Computed values

Crystal & Space group & Theory & ΔH$_f$ [eV/atom] & experiment \\
\hline
Ni$_2$Mo$_3$O$_8$ & P6$_3$mc, no. 186 & DFT-PBE & -1.53 & - \\
C15 TaV$_2$ & Fd$\bar{3}$m, no. 227 & HSE06, corrected for spin-orbit coupling & -0.16 & - \\
hexagonal ReB2 & P63/mmc & PET-OMat (a learned potential that was trained on PBE), at its own relaxed structure and not DFT's & -0.42 & - \\
spodumene (LiAlSi$_2$O$_6$) & - & B3LYP & -3.04 & formation enthalpy -3053.5 kJ/mol (spodumene, 298.15 K) \\